Calculated properties

Formula; Space group; Case; Method; Remark; Surface energy [J/m2]
LaTeSe2O; P4/nmm; (101)-oriented surface, thickness t = 7.9 Å; r²SCAN-L; doubtful: it includes the strain energy of another functional's geometry; 0.60